Computed values

[DFT-PBEsol] ordered Hg0.5Zn0.5S0.5Se0.5 (space group P3m1), biaxial ε∥ = +1%, (0001) plane (remark: without LO-TO splitting): highest zone-center phonon frequency = 269 cm-1
[HSE12s] Cu2CdGeSSe3 (space group Cm), pressure: 4 GPa: theoretical band gap = 1.41 eV
[DFT (LDA)] Ba3Mg2Cu2P4 (space group P-3m1): volume = 22.7 Å³/atom
[r2SCAN+D3(BJ)] TiNbSe4 (space group P2/m), biaxial ε∥ = -1%, (001) plane: volume = 21.5 Å³/atom